Rb3KCu2Sb2 (Pm, no. 6), -3.6% strain along the [100] axis, no transverse cell relaxation
functional: DD-RSH-CAM
theoretical electronic band gap: 2.1 eV

V2CrFe9 (P4/mmm, no. 123)
functional: PBEsol
remark: doubtful: it relaxed to a cell whose proportions differ from the given one's by over 8%
K0: 245 GPa

Na2Pt4SeS5 (Cm)
functional: HSE06
effective mass of electrons: 0.41 m0

PtPd3P (C2/m, no. 12), (001) in-plane biaxial strain of +1%
functional: mBEEF
D(E) averaged from about 0.2 eV below to about 0.2 eV above EF: 0.408 states/eV per atom
E_strained − E_unstrained: 3.465 meV per atom
mean biaxial stress (tension positive): 3.401 GPa

LiAg2VS3Se (Cm)
functional: r2SCAN0
theoretical electronic band gap: 2.4 eV

FeMgSe (P-3m1)
functional: r2SCAN+D3(BJ)
optical reflectivity at a wavelength of 589 nm: 34.71 %
optical constant n at 589 nm: 2.251
optical constant k at λ = 589 nm: 1.795
optical constant n at 193 nm: 1.872
optical constant k at λ = 193 nm: 1.447

L10 AuCu (P4/mmm, no. 123), (100) in-plane biaxial strain of -4.5%
functional: HSE06
D(E) averaged from about 0.2 eV below to about 0.2 eV above EF: 0.208 states/eV per atom
average band velocity magnitude at EF: 13.53 10⁵ m/s
mean biaxial stress (tension positive): -6.383 GPa

Ti4CuNi (P4/mmm, no. 123), under 2 GPa pressure
functional: HSE06
D(E) averaged from about 0.2 eV below to about 0.2 eV above EF: 0.477 states/eV per atom

Cs2NiBrCl5 (I4mm, no. 107)
functional: HSE06
cell volume per atom: 32 Å3/atom

MgCoIrSn (F-43m, no. 216), ε_biax = +3% in the (110) plane, all other strains zero
functional: WC
net magnetic moment μ: 0.1 μB/atom

Hf2SiGeO8 (I-4m2, no. 119)
functional: TPSS
heat of formation: -2.9 eV/atom

SrLaZn2Si2 (P-3m1, no. 164), ε_biax = +2.25% in the (0001) plane, all other strains zero
functional: sX-LDA
theoretical electronic band gap: 0.0 eV